We ran r2SCAN meta-GGA on Zr on Hf's site next to a vacancy of O in monoclinic HfO2 in P21/c (on the O site with 4 Hf neighbours at a mean 2.20 Å, net spin 0 μB at charge 0 and 1 μB at charge -1) (remark: from an extrapolated curve; such barriers missed their lab check, and real ones can be far lower) and found that its electron capture barrier from Marcus theory (initial charge state 0) is 0.06 eV. We ran DD-r2SCAN on a Se(Si)-O(i) pair in diamond cubic Si (total magnetic moment 1 μB for q = +1 and 0 μB for q = 0) (remark: such barriers missed their lab check, and real ones can be far lower) and found that its electron capture barrier from Marcus theory (initial charge state +1) is 0.52 eV.